When an added Se atom (bonded to 2 Si at 2.09 to 2.24 Å with an angle of 96°; 4.2 Å into the amorphous Si3N4 from the interface) at an N dangling bond (backed by two Si) with Se in place of the N (charge 0; 4.2 Å into the amorphous Si3N4 from the interface) in a stack of SiO2 on the Si3N4 substrate is calculated with HSE06 (remark: one small model of the interface), the IAO partial charge on Se in the ground state is -0.21 e.